Calculated properties

Within r²SCAN+rVV10, C3H10N2TeZn (100) (space group Pbcm, #57) (H-terminated, with CH2 beneath) is found to have an outer atoms move out from slab middle (H) of 0.03 Å.